Simulation summary

## amorphous SiO2 with 4.1 OH per nm², C atom (in C2H8NSi; bonded to 3 H and N; one of 2 alike) of the adsorbed product of the step O-SiH(NMe2)2* → O-SiH2(NMe2)* + MeN=CH2 (earlier: SiH(NMe2)3 binds at O-H and loses NMe2 as HNMe2), coverage 0.69 per nm²
PBEsol ΔSCF on r2SCAN+rVV10 geometries results
remark: not checked against measurements; one small patch, and a learned potential made the glass; the surface is metastable, as it has a lower form; the product may have lower forms
C 1s core-level shift relative to C bonded to 3 H and N in gas-phase SiH(NMe2)3: 0.21 eV

## clean (110) surface of molybdenum, C atom (bonded to O and Cr, and to 3 Mo of the surface; one of 3 alike) of intact adsorbed Cr(CO)6, coverage 0.89 per nm²
RPBE ΔSCF on r2SCAN+rVV10 geometries results
remark: not checked against measurements
C 1s BE shift (adsorbate-free surface WF added, ref. C bound to O and Cr in Cr(CO)6 gas): -4.13 eV